Crystal, Case, Theory, Remark, Result
surface reaction AlBr2_ads → AlBr_ads + Br_ads on single-crystal W(110), -, rev-vdW-DF2, -, r(Al···Br) of the scissile bond in the transition structure 3.41 angstrom; net atomic Bader charges summed over the adsorbate in the transition state -0.02 e
bare amorphous HfO2, "etch step Br2(g) → Br (on 1 Hf and 1 O) + Br (on 1 Hf) (Br2 breaking its Br-Br bond), 1.19 nm² cell", transition-state theory on HSE06-D3(BJ)//r²SCAN+rVV10, not checked against measurements; a lower path may exist; one patch of a glass that a learned potential made, log k (k in s⁻¹) for barrier crossing from the initial state at 25 °C 11.4; log k (k in s⁻¹) for barrier crossing from the initial state at 250 °C 11.9; log k (k in s⁻¹) for barrier crossing from the initial state at 600 °C 12.1
C on O's site near the interface of amorphous HfO2 on amorphous InGa3Zn2O8, 6.8 Å into the amorphous InGa3Zn2O8 from interface 2, TASK, one site in one model; shallow levels aren't counted; the defect moves or rebonds away from this site; includes a wider rearrangement of the stack, "stable charge state at the a-InGa3Zn2O8 VBM 6 e; equilibrium defect charge in the n-type limit, EF = EC of amorphous InGa3Zn2O8 -2 e"
the aqueous oxidation of the Si-Si bond of Si(SiH3)(OH)2-SiH3 (a cluster model of silicon) by H2O2, "1 further explicit water, etchant at 1 mol/L, multistep oxidation", B3LYP-D4/C-PCM, this method missed its lab check, ΔG at 25 °C from the lower to the upper of the two points defining the ωB97M-V barrier 109.6 kJ mol⁻¹
hydroxylated β-Ga2O3 (010) with 5.8 on-top OH/nm² and 5.8 bridging OH/nm², "reaction O-H* + SiH2Cl2 → O-SiH2Cl* + HCl (first ligand exchange), periodic cell with a 1.37 nm² cross section", rev-vdW-DF2//r²SCAN+rVV10, not checked against measurements, E(separated products) − E(separated reactants) at the best site found -0.43 eV
"Ge(001)-2×1 with an outermost layer of Si, H-covered", "reaction H* + H* → H2(g) (recombinative desorption) at neighbouring atoms of two dimers in one row (Si-H and Si-H), 2.56 nm² slab cell", RPBE//r²SCAN+rVV10, r2SCAN+rVV10 missed its lab check on barriers, "ΔE‡ 2.11 eV; reverse barrier from the adsorbed products 0.03 eV; Ea,overall incl. desorption (largest energy increase from any state to a later one) 2.11 eV"
tetragonal rutile SnO2, "N replacing O next to Sb replacing Sn, lowest-energy configuration for each charge state", DFT-r2SCAN, not checked against measurements, (+1/0) defect level above the top of the valence band 0.95 eV; pressure derivative of the (+1/0) level position above the valence-band maximum -2 meV/GPa; rate of change with pressure of EC − ET for the (+1/0) level 55 meV/GPa
tungsten on the zinc site with added hydrogen near the interface of a-Al2O3 on a-InGaZn4O7, 2.7 Å from interface 1 on the amorphous InGaZn4O7 side, DFT-HSE06, one site in one model; includes a wider rearrangement of the stack; an unsure charge correction; not checked against measurements, "E_bind of H (isolated-atom reference, positive = stable against loss of the atom), EF at the amorphous InGaZn4O7 VBM 5.06 eV; binding energy of H relative to a free H atom (positive if bound), Fermi level at midgap of amorphous InGaZn4O7 3.83 eV; binding energy of H relative to a free H atom (positive if bound), Fermi level at the CBM of amorphous InGaZn4O7 2.59 eV"
interstitial H near the interface of amorphous Al2O3 on ZnO(11-20), "depth 2.3 Å in ZnO from interface 1, O-bonded (1) at charge +1, Zn-bonded (2) at charge -1", HISS, one site in one model; a metastable level in HSE06; the same calculation in HSE06 missed its lab check, "ε(0/-1) − E_VBM, ZnO 2.01 eV"
gaseous MoF2Cl4, name: tetrachlorodifluoromolybdenum, G0W0@ωB97X-D3(BJ)//ωB97X-D3(BJ), not checked against measurements, "vertical ionization energy from occupied level 1 (counted from the HOMO, degenerate levels as one) 11.3 eV; vertical ionization energy from occupied level 2 (counted from the HOMO, degenerate levels as one) 12.0 eV; vertical ionization energy from occupied level 3 (counted from the HOMO, degenerate levels as one) 12.3 eV; vertical ionization energy from occupied level 4 (counted from the HOMO, degenerate levels as one) 12.7 eV; vertical ionization energy from occupied level 5 (counted from the HOMO, degenerate levels as one) 13.2 eV; vertical ionization energy from occupied level 6 (counted from the HOMO, degenerate levels as one) 14.7 eV"
cubic BN, "Ti replacing B, total magnetic moment 0 μB for q = +1 and 1 μB for q = 0", DFT-r2SCAN, -, mass-weighted atomic displacement between the relaxed +1 and 0 charge states 0.49 amu^½ Å; ΔR_max between charge states +1 and 0 0.04 angstrom
gallium arsenide (GaAs), "Tc replacing Ga, total magnetic moment 1 μB for q = +1 and 0 μB for q = 0", HISS, such values missed their lab check, emission FWHM at 0 K for electron capture in charge state +1 0.11 eV; luminescence band width at 0 K for capture of a hole by the defect with charge 0 0.10 eV
Ge(111) surface with all other surface sites capped by H, "reaction I* + H* → HI(g) (recombinative desorption) at two neighbouring top atoms (Ge-I and Ge-H), 1.25 nm² slab cell", RPBE//r²SCAN+rVV10, r2SCAN+rVV10 missed its lab check on barriers; no saddle was found, ΔE‡ 1.87 eV
amorphous ZrO2 on amorphous Al2O3, "interstitial H (charge -1; 4.0 Å into the amorphous ZrO2 from the interface; nearest its centre are H at 0.0 Å, Zr at 2.1 Å and Zr at 2.2 Å) in a stack", PBEsol on HSE06 geometries, atoms' shifts narrowly missed their lab check; one small model of the interface; includes a wider rearrangement of the stack, defect-induced initial-state Zr 3d core-level shift for one atom 3.3 Å from the defect center -0.23 eV; defect-induced initial-state Zr 3d core-level shift for one atom 3.4 Å from the defect center -0.05 eV; defect-induced initial-state Zr 3d core-level shift for one atom 3.5 Å from the defect center -0.22 eV
gallium nitride (GaN), "Mn replacing Ga next to a vacancy on the N sublattice, charge +3, spin 2, about Cs symmetry, nucleus: Mn with 3 N at 1.88 to 1.91 Å, part of the defect and with the most spin", DD-PBE0 on HSE06 geometries, -, local spin population from Voronoi analysis 3.835 electrons
vapor-phase conversion of SiHCl3 and BBr3 into SiHBrCl2 and BBr2Cl by exchange of ligands, -, transition-state theory with Eckart tunneling on ωB97M-V//ωB97X-D3(BJ), not checked against measurements, log10(k∞/k_coll) at 100 °C -22.3; log10(k∞/k_coll) at 200 °C -18.8; log10(k∞/k_coll) at 300 °C -16.5; log10(k∞/k_coll) at 400 °C -14.9